Calculated properties

Compound, Space group, Functional, Result
Ba4TiN4, P-1, r²SCAN, stiffness matrix element C11 98.4 GPa; stiffness matrix element C12 39.1 GPa; stiffness matrix element C13 48.8 GPa; stiffness matrix element C22 85.7 GPa; stiffness matrix element C23 49.8 GPa; stiffness matrix element C33 96.4 GPa
orthorhombic Sc5HfRu6, No. 71, r²SCAN, stiffness matrix element C11 243 GPa; stiffness matrix element C12 96.1 GPa; stiffness matrix element C13 143 GPa; stiffness matrix element C22 291 GPa; stiffness matrix element C23 95.0 GPa; stiffness matrix element C33 244 GPa
Y3HfNi8, R3m, r²SCAN, stiffness matrix element C11 229 GPa; stiffness matrix element C12 103 GPa; stiffness matrix element C13 94.6 GPa; stiffness matrix element C33 233 GPa; stiffness matrix element C44 55.4 GPa; stiffness matrix element C14 -10.9 GPa
triclinic BaAgPdF6, No. 1, r²SCAN, stiffness matrix element C45 1.4 GPa; stiffness matrix element C46 1.7 GPa; stiffness matrix element C56 0.3 GPa
SrTaO2N, Cc, r²SCAN, stiffness matrix element C11 331 GPa; stiffness matrix element C12 91.1 GPa; stiffness matrix element C13 89.8 GPa; stiffness matrix element C22 317 GPa; stiffness matrix element C23 71.9 GPa; stiffness matrix element C33 275 GPa
ZrIr2Cu, P4/mmm, r²SCAN, stiffness matrix element C11 345 GPa; stiffness matrix element C12 166 GPa; stiffness matrix element C13 189 GPa; stiffness matrix element C33 334 GPa; stiffness matrix element C44 115 GPa; stiffness matrix element C66 136 GPa
orthorhombic Ni2PdSi, No. 63, r²SCAN, stiffness matrix element C11 257 GPa; stiffness matrix element C12 175 GPa; stiffness matrix element C13 170 GPa; stiffness matrix element C22 307 GPa; stiffness matrix element C23 147 GPa; stiffness matrix element C33 265 GPa
BaFe2S3, Pm, r²SCAN, stiffness matrix element C44 22.3 GPa; stiffness matrix element C55 14.8 GPa; stiffness matrix element C66 21.8 GPa; stiffness matrix element C15 5.0 GPa; stiffness matrix element C25 2.6 GPa; stiffness matrix element C35 4.6 GPa
monoclinic La4Co3C5, No. 12, r²SCAN, stiffness matrix element C11 178 GPa; stiffness matrix element C12 48.4 GPa; stiffness matrix element C13 102 GPa; stiffness matrix element C22 162 GPa; stiffness matrix element C23 49.7 GPa; stiffness matrix element C33 114 GPa
monoclinic RhPdZn4, No. 12, r²SCAN, stiffness matrix element C11 210 GPa; stiffness matrix element C12 145 GPa; stiffness matrix element C13 102 GPa; stiffness matrix element C22 166 GPa; stiffness matrix element C23 123 GPa; stiffness matrix element C33 210 GPa
Pt9In2Sn, P4/mmm, r²SCAN, stiffness matrix element C11 298 GPa; stiffness matrix element C12 182 GPa; stiffness matrix element C13 182 GPa; stiffness matrix element C33 298 GPa; stiffness matrix element C44 81.4 GPa; stiffness matrix element C66 81.8 GPa
LaNbO3(TeO3), P-1, r²SCAN, stiffness matrix element C24 5.6 GPa; stiffness matrix element C25 2.7 GPa; stiffness matrix element C26 -6.0 GPa; stiffness matrix element C34 7.5 GPa; stiffness matrix element C35 -5.8 GPa; stiffness matrix element C36 -7.6 GPa
CaPt4In6, I-42m, r²SCAN, stiffness matrix element C11 174 GPa; stiffness matrix element C12 60.3 GPa; stiffness matrix element C13 72.9 GPa; stiffness matrix element C33 182 GPa; stiffness matrix element C44 44.3 GPa; stiffness matrix element C66 32.0 GPa
C3H7MnNO6, Pna21, r2SCAN+U+rVV10, stiffness matrix element C44 9.6 GPa; stiffness matrix element C55 10.7 GPa; stiffness matrix element C66 14.5 GPa
triclinic C11H11ClN2Sn, No. 2, r2SCAN+rVV10, stiffness matrix element C24 0.1 GPa; stiffness matrix element C25 1.0 GPa; stiffness matrix element C26 -5.1 GPa; stiffness matrix element C34 0.9 GPa; stiffness matrix element C35 -0.6 GPa; stiffness matrix element C36 0.2 GPa
monoclinic Mg2MnTi2S6, No. 12, r²SCAN, stiffness matrix element C11 149 GPa; stiffness matrix element C12 38.9 GPa; stiffness matrix element C13 44.0 GPa; stiffness matrix element C22 125 GPa; stiffness matrix element C23 40.7 GPa; stiffness matrix element C33 137 GPa